DFT results

HSE06 at r2SCAN's lattice run on elemental silicon-I, N–S complex (Nᵢ–S_{Si}), charge +1, Cs symmetry, local vibrational mode: the 2nd highest of 3 finished: harmonic vibrational frequency (64-site supercell, single k-point) = 719 cm^-1
rev-vdW-DF2 run on α-cristobalite SiO₂(101) surface with 4.9 single silanol groups per nm², band of the antisymmetric deformation of SiH3 bonded to O (2 modes per cell) at the reacting site after the step O-H* + SiH3(NiPr2) → O-SiH3* + HNiPr2, 1.6 nm² cell (remark: such values missed their lab check in r2SCAN+rVV10; the product may have lower forms) finished: intensity-weighted harmonic frequency ΣI_iω_i/ΣI_i = 926 cm^-1
rev-vdW-DF2 run on HfO₂(1̄11) (monoclinic, hydroxylated, terminal OH 2.3/nm², bridging OH 2.3/nm²), band of the O-H stretch of hydrogen-bonded OH bonded to two Hf (the lower in wavenumber of 2 such; one mode per cell) at the reacting site after the step O-H* + WF6 → O-WF5* + HF, 1.3 nm² cell (remark: such values missed their lab check in r2SCAN+rVV10; the product may have lower forms) finished: harmonic vibrational wavenumber ν̃ = 3183 cm^-1